{"formula": "Hf2GeAs3", "sg": "P-4m2", "xc": "LAK", "remark": "doubtful", "N(E) within ~0.4 eV of EF [states/eV per atom]": 0.349}
{"formula": "BaCu2Al", "sg": "R-3m", "xc": "HSE06 hybrid DFT", "lowest zone-center optical phonon frequency (negative if imaginary) [cm^-1]": 53.97}
{"formula": "Co4MnFe3", "sg": "Im-3m", "xc": "PET-OMat-S (machine-learned potential)", "transverse sound velocity vt of the polycrystalline aggregate [km/s]": 3.264, "elastic-constant Debye temperature TD [K]": 478.7}
{"formula": "CdHg4SSe4", "sg": "Imm2", "xc": "PET-OMAD-S (machine-learned potential)", "bulk modulus B0 [GPa]": 52}
{"formula": "LiAlSnS4", "sg": "I-4", "xc": "DFT (PBEsol)", "bulk modulus B0 [GPa]": 27}
{"formula": "Hf2V3Ag", "sg": "R-3m", "xc": "HSE06 hybrid DFT", "remark": "doubtful: it includes the strain energy of another functional's geometry", "formation energy [eV per atom]": 0.1}
{"formula": "Co2AgSn4", "sg": "R-3m", "xc": "MACE-MPA-0 (machine-learned potential)", "lowest zone-center optical phonon frequency (negative if imaginary) [cm^-1]": 67.95}
{"formula": "CaMgPH", "sg": "R-3m", "xc": "r2SCAN meta-GGA", "calculated direct band gap [eV]": 2.667}
{"formula": "Ca2Ni", "sg": "I4/mcm", "xc": "BEEF-vdW", "calculated VBM–CBM gap [eV]": 0.0}
{"formula": "Mg5Y", "sg": "Cmmm", "case": "+3.6% shear, axes [001] and [100]", "xc": "HSE06 hybrid DFT", "N(E) within ~0.2 eV of EF [states/eV per atom]": 0.457, "strain energy per atom [meV atom⁻¹]": 3.454, "shear stress component [GPa]": 1.237}
{"formula": "In2SSe2", "sg": "Imm2", "xc": "DFT (PBEsol)", "calculated direct band gap [eV]": 0.691}
{"formula": "Al8AsN7", "sg": "F-43m", "xc": "r²SCAN+rVV10", "effective mass of electrons [m_0]": 0.29}
{"formula": "W3MoSe2Te6", "sg": "P3m1", "case": "+2.4% [1-100] uniaxial strain", "xc": "r²SCAN+rVV10", "average volume per atom [Å3/atom]": 25}
{"formula": "dihafnium silicide", "sg": "I4/mcm", "xc": "HSE06 hybrid DFT", "formation energy [eV per atom]": -0.8, "measured": "formation enthalpy = -190 kJ/mol (298 K)"}
{"formula": "AgCdAlSe3", "sg": "Cm", "xc": "r²SCAN+D3(BJ)-ATM", "calculated VBM–CBM gap [eV]": 0.8}
{"formula": "InPbSb2", "sg": "R-3m", "xc": "LAK", "N(E) within ~0.2 eV of EF [states/eV per atom]": 0.619, "average electron speed at the Fermi level [10⁵ m/s]": 8.145}
{"formula": "TiHfSSe3", "sg": "P3m1", "case": "P = 1 GPa", "xc": "rVV10", "N(E) within ~0.2 eV of EF [states/eV per atom]": 0.179}
{"formula": "Nb6Mo4CoRu", "sg": "I4/mmm", "xc": "r²SCAN+rVV10", "average volume per atom [Å3/atom]": 16}
{"formula": "Li2InAlSe2S2", "sg": "C2", "xc": "DFT (PBEsol)", "formation energy [eV per atom]": -1.0}
{"formula": "Mg2Zn4Se4STe", "sg": "P1", "xc": "DFT (PBEsol)", "vL (polycrystal) [km/s]": 4.349, "transverse sound velocity vt of the polycrystalline aggregate [km/s]": 2.180, "elastic-constant Debye temperature TD [K]": 252.7}
{"formula": "WV3N4", "sg": "P3m1", "xc": "HISS+SOC", "calculated VBM–CBM gap [eV]": 0.0}
{"formula": "TiIrCu4", "sg": "F-43m", "xc": "r²SCAN+rVV10", "average volume per atom [Å3/atom]": 12}
{"formula": "Cd4Se3Te", "sg": "R-3m", "xc": "HISS", "average volume per atom [Å3/atom]": 24}
{"formula": "CsAuHgTe2", "sg": "Cmme", "xc": "HSE06 hybrid DFT", "lowest zone-center optical phonon frequency (negative if imaginary) [cm^-1]": 23.77}
{"formula": "tungsten diboride", "sg": "Pmmn", "xc": "DFT (PBEsol)", "N(E) within ~0.2 eV of EF [states/eV per atom]": 0.153, "isotropic shear modulus μ (Hill approximation) [GPa]": 248.2, "E_VRH [GPa]": 593.4, "VRH Poisson's ratio": 0.195, "vL (polycrystal) [km/s]": 7.375, "transverse sound velocity vt of the polycrystalline aggregate [km/s]": 4.539}
{"formula": "HfWCu4", "sg": "F-43m", "case": "cell parameters taken from HfWZn4", "xc": "HSE03", "calculated VBM–CBM gap [eV]": 0.0}
{"formula": "V5Pb", "sg": "Cmmm", "xc": "PET-OMat-S (machine-learned potential)", "remark": "without LO-TO splitting", "highest Γ-point phonon frequency [cm^-1]": 305}
{"formula": "NbFePtPd", "sg": "I-4m2", "xc": "PET-OMat-S (machine-learned potential)", "remark": "without LO-TO splitting", "highest Γ-point phonon frequency [cm^-1]": 184}
{"formula": "AlRhF6", "sg": "R-3", "xc": "r2SCAN meta-GGA", "formation energy [eV per atom]": -2.8}
{"formula": "Ag2GeS3", "sg": "Cc", "case": "+1% biaxial strain in the (010) plane", "xc": "r2SCAN meta-GGA", "remark": "without LO-TO splitting", "highest Γ-point phonon frequency [cm^-1]": 411}
{"formula": "Cs5RbAu2Br4", "sg": "C2", "xc": "r2SCAN meta-GGA", "mean interatomic distance between rubidium and its 6 nearest neighbouring atoms [Å]": 3.536, "mean interatomic distance between cesium and its 6 nearest neighbouring atoms [Å]": 3.641}
{"formula": "SrAgCuSi2", "sg": "I-4m2", "xc": "r2SCAN meta-GGA", "N(E) within ~0.2 eV of EF [states/eV per atom]": 0.302, "intraband plasma frequency ωp (isotropic average) [eV]": 5.534, "unscreened plasma energy in the basal plane [eV]": 5.186, "Drude ħω_p (c-axis component) [eV]": 6.171, "direction-averaged ρλ [10⁻¹⁶ Ω m²]": 13.76, "ρλ perpendicular to the c-axis [10⁻¹⁶ Ω m²]": 15.69}